First-principles data

Compound  Symmetry  System  Theory  Result
orthorhombic BaBO3  Pnma, #62  -  r2SCAN meta-GGA  cell volume per atom 15.8 Å³ per atom
rhombohedral LiPaO3  R-3c, #167  -  r2SCAN meta-GGA  volumetric mass density 7.19 g/cm3; energy relative to competing phases 46 meV atom⁻¹; cohesive energy (E_coh) 6.66 eV/atom
tetragonal Na4Pd2O  P4/nmm, #129  -  r2SCAN meta-GGA  total magnetic moment per atom 0.00 Bohr magnetons per atom
RhIrS3  R-3  (11-26) surface  r2SCAN+rVV10  γ_surf 1.50 J/m²